[r²SCAN] Al2NbHf(001) surface (No. 139): surface energy = 2.34 J/m2
[GGA-PBEsol] CrB-type manganese monoboride(010) surface: surface energy = 3.23 J/m2
[r²SCAN] GaBa3N3(10-11) surface (No. 176): surface energy = 0.49 J/m2
[r²SCAN] pseudocubic Si3P4 (P-43m), (111) surface (remark: may be polar): surface energy = 0.96 J/m2
[r²SCAN] CuAu-ordered GaAlAs2 (P-4m2), (112) surface: surface energy = 0.79 J/m2
[r²SCAN] CdInO2 (R-3m), (01-12) surface (remark: perhaps lowered by a distortion): surface energy = 0.05 J/m2
[r²SCAN] strontium nickelate (SrNiO3) (No. 62), (011)-oriented surface, spin-unpolarized: surface energy = 0.73 J/m2
[r2SCAN+rVV10] La2BaGeSe2(001) surface (No. 51): surface energy = 0.39 J/m2
[r²SCAN] Ta6NaC6(001) surface (No. 139): surface energy = 0.52 J/m2
[r²SCAN] Al2Y3Ca3(310) surface (No. 229): surface energy = 0.86 J/m2
[r²SCAN] LiLaNi (P-62m), (11-20) surface, no spin: surface energy = 0.83 J/m2
[GGA-PBEsol] Hg4Pt3Pd(301) surface (No. 123): surface energy = 1.05 J/m2
[r²SCAN] RuGe(211) surface (No. 221): surface energy = 1.54 J/m2
[r²SCAN] PdOsRe3Ti5(301) surface (No. 6): surface energy = 2.90 J/m2
[r2SCAN+U+rVV10] Cu5O4Cl(101) surface (No. 11): surface energy = 0.93 J/m2
[r²SCAN] Ga2Ta(110) surface (No. 139) (remark: perhaps lowered by a distortion): surface energy = 1.00 J/m2
[r²SCAN] ScMnCoSbO6(11-23) surface (No. 146) (remark: may be polar): surface energy = 1.02 J/m2
[r²SCAN] Zr4GaP2Te4(001) surface (No. 10): surface energy = 0.05 J/m2
[r²SCAN] sodium pyrosulfate (Na2S2O7) (No. 2), (100)-oriented surface: surface energy = 0.27 J/m2
[r2SCAN+U+rVV10] Cr4Fe2O15(11-1) surface (No. 5): surface energy = 0.44 J/m2
[r2SCAN+rVV10] Pb3Te4(01-15) surface (No. 166): surface energy = 0.27 J/m2
[r2SCAN+rVV10] CaSiAs2(102) surface (No. 122) (remark: perhaps lowered by a distortion): surface energy = 0.76 J/m2
[r2SCAN+rVV10] silver iodide-IV(102) surface: surface energy = 0.23 J/m2
[r²SCAN] W7Hf(110) surface (No. 229): surface energy = 3.23 J/m2
[r2SCAN+rVV10] ZnNa2Se2(101) surface (No. 72): surface energy = 0.47 J/m2
[r²SCAN] Hf3Nb2Si3 (P63/mcm), (0001) surface: surface energy = 2.23 J/m2
[r2SCAN+D4] SbTe3(150) surface (No. 63) (remark: perhaps lowered by a distortion): surface energy = 0.10 J/m2
[r2SCAN+rVV10] Zn3Hf3N(311) surface (No. 227): surface energy = 2.33 J/m2
[r²SCAN] PdY2(103) surface (No. 139): surface energy = 0.99 J/m2
[r2SCAN+rVV10] K2Sc6Te9 (P-3m1), (10-10) surface: surface energy = 0.60 J/m2
[r²SCAN] Co4Fe5Ge(100) surface (No. 65): surface energy = 2.38 J/m2
[r²SCAN] Sn5AgPt4(100) surface (No. 63): surface energy = 0.89 J/m2